When trigonal Mg3Te2I2 (space group P-3m1) is calculated with r2SCAN+rVV10, the magnetic moment per atom is 0.00 μ_B/atom. We ran HSE06 hybrid DFT on LiNb3O8 (space group P21/c) and found that its magnetic moment per atom is 0.00 μ_B/atom.